Calculated properties

At the r2SCAN+rVV10 on rev-vdW-DF2 geometries level, an ordered monolayer of the phosphonic acid C6H7O3P (R-PO(OH)2 → RPO3H* + ½ H2, R = phenyl) on pristine (100) facet of Cu (molecules packed at 4.51 per nm², 2 to a cell) (remark: this kind of calculation missed its lab check; such changes were mostly too negative) shows a work function change upon coating of -1.81 eV.
At the rev-vdW-DF2 level, Co/Si-terminated CoSi2(110) with adsorbed cyclo-CCHCHCHCH (remark: this method missed its lab check) shows an E_f (vs. CH4(g), H2(g)) of 5.53 eV.
According to scalar-relativistic MP2, an isolated pair of neutral F and Xe atoms (lowest electronic state found, head-on collision, by centre-of-mass energy) (remark: not checked against measurements) has a distance of closest approach at 1 eV of 1.810 Å, a distance of closest approach at 3 eV of 1.644 Å, a distance of closest approach at 10 eV of 1.418 Å, a distance of closest approach at 30 eV of 1.196 Å, a distance of closest approach at 100 eV of 0.955 Å and a distance of closest approach at 300 eV of 0.725 Å.
According to r2SCAN on r2SCAN+rVV10 geometries, a C atom (in CHF2; bonded to H and 2 F, and to O of the surface) of reacted CF2 (turned into CHF2 (with H from the slab, on O)) on Si(100)(2×1) with 0.5 ML OH and 0.5 ML H paired on each dimer, with OH confined to one side of the row (surface coverage 0.85 nm⁻²) (remark: other products may be lower) has a Bader charge on C in the ground state of 1.76 e.
At the r2SCAN+rVV10 level, an S atom (bonded to H and C, and to 2 Mo of the surface) of intact adsorbed EtSH on Mo(110)-(2×1) with 0.5 ML of O in threefold hollow sites (surface coverage 0.89 nm⁻²) (remark: at best metastable, as a reacted form is lower) shows an internuclear distance of the sulfur-hydrogen bond of 1.36 Å, an internuclear distance of the sulfur-carbon bond of 1.83 Å, a min. S-Mo bond length (to surface) of 2.45 Å, a maximum bond length r_max(S–Mo_surf) of 2.47 Å and a height relative to the topmost heavy atom of the surface before adsorption of 1.0 Å.
According to HSE06, the F_O–Si_Hf center in monoclinic hafnium oxide (most stable configuration of each charge state) (remark: not checked against measurements) has a lowest diagonal component of the elastic dipole tensor in its principal axes, for charge state +1 and a Fermi level at the valence band edge (positive if it swells the crystal) of -10.7 eV, an intermediate principal value of the elastic dipole tensor (positive = expansive) for charge state +1, Fermi level at the VBM of -9.6 eV and a largest principal value of the elastic dipole tensor in charge state +1 with the Fermi level at the VBM (positive for lattice expansion) of 5.8 eV.
At the r2SCAN-D4//ωB97X-D3(BJ) level, the gas-phase ion-pair formation e⁻ + SnH3Et → SnH3⁻ + C2H5⁺ + e⁻ (remark: not checked against measurements) shows a thermochemical threshold Eth(0 K) of 8.88 eV.
At the B3LYP-D4/C-PCM level, the transition state in the aqueous cleavage of the Si-O bond of Si(CH3)3-OSiH3 (a cluster model of a low-k organosilicate) by HF2⁻ with NH4⁺ (3 further explicit waters, etchant at 1 mol/L, its parts already together, direct path with no adduct; at this point: Si-F forms, Si-O breaks and H transfer) shows a distance between the central Si and the leaving O of 1.995 Å, a modulus of the imaginary frequency ωi of 169 cm⁻¹, an interatomic distance r(Si-F) for the developing bond of 1.890 Å and an attack angle relative to the bond to the leaving group of 174 deg.